Compound, System, Theory, Remark, Result
amorphous-phase InGaZnO₄, "O atom (bonded to 3 In; 3.08 Å from the defect) at an O vacancy (charge 0; the missing O was bonded to 2 Ga and 1 Zn; nearest metals Ga at 1.4 Å, Ga at 1.5 Å, Zn at 2.8 Å, In at 2.9 Å and In at 3.4 Å)", r2SCAN meta-GGA, such values missed their lab check; a learned potential made the glass; includes a lasting rearrangement of the glass, quadrupole coupling C_Q of ¹⁷O 5.63 MHz; field-gradient asymmetry η 0.12
ferroelectric orthorhombic hafnium oxide, "N hopping between interstitial positions, path: the lowest for long-range travel along one line, charge -3", r2SCAN meta-GGA, depends on the cell's size; a rival form or path lies close; it may have changed its form; not checked against measurements, migration barrier at -2% biaxial strain in the (001) plane 1.159 eV
isolated Ru atom adsorbed on Mo(110) covered by two pseudomorphic Pd overlayers, -, r2SCAN+rVV10, "not checked against measurements; the adatom is metastable, as it's lower once it enters or rearranges the surface; the adatom is partly embedded, or the surface buckles under it; probably depends on the cell's size; the added element's arrangement is assumed", hopping diffusion barrier in the easiest direction 0.781 eV; barrier for exchange with a surface atom 0.701 eV
a-SiO₂ with a surface OH coverage of 4.1 per nm², "reaction [C2H3O2]* + Mo(NtBu)2(NMe2)2 → NMe2* + [C2H3O2]Mo(NtBu)2(NMe2) (Mo(NtBu)2(NMe2)2 = bis(tert-butylimido)bis(dimethylamido)molybdenum) at a full inhibitor layer of acetic acid (bound by AcOH + OH* → C2H3O2* + H2O; 3.4 per nm²), 1.45 nm² periodic slab model", r2SCAN+rVV10, "not checked against measurements; from a constrained structure, not a true saddle; one patch of a glass that a learned potential made; the slab has a lower form", transition-state energy (relative to the separated reactants) 0.37 eV; activation barrier (from the adsorbed state) 1.25 eV
bare Ru(0001) slab, "reaction FC6H4NH2 → C6H5FN* + H* (by C-H scission), 1.01 nm² supercell, gas pressure 10 Pa", transition-state theory on optB88-vdW//r2SCAN+rVV10, r2SCAN+rVV10 missed its lab check on sticking probabilities; assumes that the H is carried off, "log10 of the net rate per site in s⁻¹, ignoring competing reactions (150 °C) 3.5; log10 of the net rate per site in s⁻¹, ignoring competing reactions (250 °C) 4.3; log10 of the net rate per site in s⁻¹, ignoring competing reactions (350 °C) 4.3; log10 of the net rate per site in s⁻¹, ignoring competing reactions (450 °C) 4.3"
"OH- and H-passivated Si(100)-2×1 (one of each per dimer, OH lining one side of the row and H the other)", "Ru atom (in O3Ru; bonded to 3 O, and to Si of the surface) of reacted RuO4 (split into O2Ru (on Si) and 2 × O (on Si)), θ = 0.85 nm⁻²", r2SCAN ΔSCF on r2SCAN+rVV10 geometries, "not checked against measurements; other products may be lower; less sure, as electrons probably drifted into a level that the hole pulls down; less sure for a transition metal in a compound", core-level Ru 3d5/2 binding-energy shift (relative to Ru bonded to 4 O in gaseous RuO4) -11.84 eV; final-state (screening) part of the Ru 3d5/2 shift (relative to Ru bonded to 4 O in gaseous RuO4) -3.23 eV